At the r2SCAN+rVV10 level, a surface Ga atom (bonded to 3 N, and to Pt of the adsorbate; level with the adsorbate-free surface's top heavy atom) beside reacted Pt(MeCp)Me3 (split into C8H13Pt (on Ga and N) and CH3 (on Ga)) on clean (10-10) surface of GaN (surface coverage 1.01 nm⁻²) (remark: other products may be lower) shows a d_min(Ga–N) of 1.84 angstrom, a largest bond length d(Ga–N) of 1.96 angstrom and a r(Ga_surf–Pt_ads) of 2.53 angstrom.